PBEsol+D3(BJ) gives NaAgF2 [P63/mmc] an orientationally averaged electronic relative permittivity ε_r,∞ of 2.956, a n_∞ (orientational average) of 1.719 and a Δn (n_e − n_o) of -0.089. DFT-r2SCAN gives K2CaPbO4 [P2/m] an orientationally averaged electronic relative permittivity ε_r,∞ of 3.810 and a n_∞ (orientational average) of 1.952. DFT-r2SCAN gives Pb3S2Cl2 [C2/m] an orientationally averaged electronic relative permittivity ε_r,∞ of 5.995 and a n_∞ (orientational average) of 2.448. HLE16 gives GeO₄Ti [Cmmm] an orientationally averaged electronic relative permittivity ε_r,∞ of 5.792 and a n_∞ (orientational average) of 2.407. DFT-PBEsol gives Y2AlInO6 [Cm] an orientationally averaged electronic relative permittivity ε_r,∞ of 4.155 and a n_∞ (orientational average) of 2.038. DFT (LDA) gives BMgN₂Na [I-4m2] (-0.75% uniaxial deformation along [001]) an orientationally averaged electronic relative permittivity ε_r,∞ of 3.083, a n_∞ (orientational average) of 1.756 and a Δn (n_e − n_o) of 0.232. PBEsol+U predicts that Ag₃LiSSe₃Ti [R3m] has an orientationally averaged electronic relative permittivity ε_r,∞ of 6.738 and a n_∞ (orientational average) of 2.596. r2SCAN+D3(BJ)-ATM predicts that BaSrMgB2S6 [Cm] has an orientationally averaged electronic relative permittivity ε_r,∞ of 4.680 and a n_∞ (orientational average) of 2.163. AM05+U gives O₄Sc₂Zn [R3m] an orientationally averaged electronic relative permittivity ε_r,∞ of 4.394, a n_∞ (orientational average) of 2.096 and a Δn (n_e − n_o) of -0.053. DFT-r2SCAN predicts that yttrium sesquisulfide [C2/m] has an orientationally averaged electronic relative permittivity ε_r,∞ of 5.415 and a n_∞ (orientational average) of 2.327. When Y2S3 (P21/m) is measured, the refractive index is 2.61 (at 589 nm, only one index listed). DFT-PBEsol predicts that Ag₂KRbTe₄Zr [P2] (remark: doubtful) has an orientationally averaged electronic relative permittivity ε_r,∞ of 6.674 and a n_∞ (orientational average) of 2.583. DFT-PBEsol predicts that Mg₂S₃TeZn₂ [Amm2] (at 4 GPa) (remark: doubtful) has an orientationally averaged electronic relative permittivity ε_r,∞ of 5.776 and a n_∞ (orientational average) of 2.403.